Computed values

## h-boron nitride, B–Mg defect pair (BN–MgB), at the measured lattice, charge +2, spin 1/2, about Cs symmetry, nucleus: N with 4 B at 1.53 to 1.62 Å, 1.62 Å from the atom with the most spin
PBEsol on HSE06 geometries results
isotropic ¹⁴N hyperfine coupling a: 7.93 MHz
axial ¹⁴N hyperfine coupling b (A∥ = a + 2b): 1.51 MHz
quadrupole coupling eQVzz/h of ¹⁴N: 1.02 MHz
net spin on the atom (in its Voronoi cell): 0.027 electrons

## wurtzite aluminium nitride [P63mc], Ca–H defect pair (Ca_Al–H_i), charge +1, spin 1/2, about C1 symmetry, nucleus: N with 4 Al at 1.85 to 1.90 Å, 2.82 Å from the atom with the most spin
r²SCAN on HSE06 geometries results
remark: in a test radical the isotropic part was over 25% off the all-electron value
isotropic ¹⁴N hyperfine coupling a: 4.23 MHz
axial ¹⁴N hyperfine coupling b (A∥ = a + 2b): 3.59 MHz

## wurtzite GaN [P63mc], Be on Ga's site next to interstitial F, charge -1, spin 1/2, about Cs symmetry, nucleus: N with 4 Ga at 1.92 to 1.97 Å, 2.75 Å from the atom with the most spin, mean of 2 alike
PBEsol on HSE06 geometries results
isotropic ¹⁴N hyperfine coupling a: 2.58 MHz
axial ¹⁴N hyperfine coupling b (A∥ = a + 2b): 1.24 MHz
quadrupole coupling eQVzz/h of ¹⁴N: -0.64 MHz
net spin on the atom (in its Voronoi cell): 0.019 electrons